Within DFT (LDA), In substituting for Pb (next to 3 Se) in PbCdSeTe (P1) (1 in 9) (remark: doubtful: it includes the strain energy of another functional's geometry) is found to have a substitution energy of 0.2 eV.
Within optPBE-vdW, Ta(Pd) in NiAs-type PdTe (1/16 substitution) (remark: doubtful: it includes the strain energy of another functional's geometry) is found to have a substitution energy of 0.9 eV.
Within optB86b-vdW, Bi(Sn) in monoclinic SnWO5 (C2) (1/4 substitution) (remark: doubtful: it includes the strain energy of another functional's geometry) is found to have a substitution energy of 2.6 eV.
Within DFT-PBEsol, N substituting for C (next to 6 Nb) in TiNbCAs (P-3m1) (1 in 8) is found to have a substitution energy of -0.8 eV.
Within DFT-PBEsol, Ag(Mg) (13-fold site) in rhombohedral Mg2Hf2Pt3 (R3m) (1/8 substitution) is found to have a substitution energy of 1.1 eV.
Sb(Si) (site 4 of 4) in monoclinic Ti4RuNi3Si4 (Pm) (1/8 substitution) was studied in SOGGA (remark: doubtful: it includes the strain energy of another functional's geometry), where its substitution energy equals 1.3 eV.
Within DFT-HSE06, B(O) (site 2 of 2) in orthorhombic KSrNb2O6 (Cmmm) (1/18 substitution) is found to have a substitution energy of 8.3 eV.
S substituting for Sn in antiperovskite Ca3SnO (Pm-3m) (1 in 7) was studied in DFT-HSE06 (remark: doubtful: it includes the strain energy of another functional's geometry), where its substitution energy equals 0.9 eV.
Ba(Sr) in orthorhombic Sr2Pt3AgSb4 (C222) (1/6 substitution) was studied in DFT-r2SCAN, where its substitution energy equals -0.2 eV.
Within DFT-HSE06, Ba substituting for Y in YCuO3 (Pnma) (1 in 8) (remark: doubtful: it includes the strain energy of another functional's geometry) is found to have a substitution energy of 6.0 eV.
C(As) in rhombohedral Fr3Cu3As2 (R-3m) (1/8 substitution) was studied in DFT-PBEsol, where its substitution energy equals 3.5 eV.
Co(Ir) (next to 2 Fe, 8 Ir and 2 Pt) in tetragonal FeIr6Pt (P4/mmm) (1/24 substitution) was studied in DFT-PBEsol (remark: doubtful), where its substitution energy equals -0.3 eV.
Within DFT-HSE06, Sb substituting for P (site 3 of 4) in AlB3P4 (R3m) (1 in 16) is found to have a substitution energy of 2.7 eV.
Cr(Pt) in CaF2-type PtAl2 (1/8 substitution) was studied in LAK (remark: doubtful: it includes the strain energy of another functional's geometry), where its substitution energy equals 4.4 eV.
Within DFT-PBEsol, Se(O) (site 8 of 8) in triclinic SiO2 (P1) (1/40 substitution) is found to have a substitution energy of 4.3 eV.
Within DFT (LDA), Si(Bi) (site 2 of 2) in rhombohedral SrPdBi2O6 (R3) (1/8 substitution) (remark: doubtful: it includes the strain energy of another functional's geometry) is found to have a substitution energy of -2.2 eV.
Mg(Ca) (next to 12 Au and 2 Ca) in hexagonal Ca2Au3Bi (P6/mmm) (1/12 substitution) was studied in DFT-r2SCAN, where its substitution energy equals 1.8 eV.
Within DFT-r2SCAN, Te(Al) in chalcopyrite AgAlS2 (I-42d) (1/10 substitution) is found to have a substitution energy of 5.1 eV.
B(C) in tetragonal LaRu2Zn2C (P4/mmm) (1/4 substitution) was studied in DFT-PBEsol, where its substitution energy equals -0.4 eV.
Within PET-OMat-S (machine-learned potential), Zn(Cu) in tetragonal AgCu2Cl4 (P-42m) (1/8 substitution) is found to have a substitution energy of -1.8 eV.
Within DFT-PBEsol, Pt(Ga) in tetragonal Ga2Te5 (I4/m) (1/8 substitution) is found to have a substitution energy of 1.6 eV.
Within DFT (LDA), In substituting for Si in Zr2Ti2GeSi (P4mm) (1 in 4) (remark: doubtful: it includes the strain energy of another functional's geometry) is found to have a substitution energy of 2.1 eV.
Mo(Sc) (next to 3 Si and 3 Te) in rhombohedral Sc8Si3Te4Se (R-3m) (1/16 substitution) was studied in DFT-PBEsol, where its substitution energy equals 2.7 eV.
In(B) in rhombohedral CdB2GeO6 (R-3) (1/8 substitution) was studied in DFT-PBEsol, where its substitution energy equals 4.7 eV.